Ba3FeRu2O9 (P63/mmc); hybrid DFT (HSE06); computed E_gap: 0.00 eV
Ba3SrOs2O9 (P-3m1); hybrid DFT (HSE06); computed E_gap: 2.43 eV
LiTl(IO3)4 (P-1); hybrid DFT (HSE06); computed E_gap: 3.72 eV
BaPdZrTe3 (P21/m); r2SCAN+rVV10; computed E_gap: 0.00 eV
Tl2GeI2Cl2 (I4/mmm); hybrid DFT (HSE06); computed E_gap: 1.93 eV
CePaTe4 (Imm2); hybrid DFT (HSE06); computed E_gap: 0.00 eV
ZnCoPdO4 (Imma); hybrid DFT (HSE06); computed E_gap: 1.14 eV
CaNiGe2O6 (P21/c); hybrid DFT (HSE06); computed E_gap: 4.22 eV
WMo2S6 (P3m1); hybrid DFT (HSE06); computed E_gap: 1.47 eV
RbZnMnCl5 (C2/c); hybrid DFT (HSE06); computed E_gap: 4.99 eV
KCeIn2Br6 (R3); hybrid DFT (HSE06); computed E_gap: 3.93 eV
NiGaTe (R-3m); r2SCAN+rVV10; computed E_gap: 0.00 eV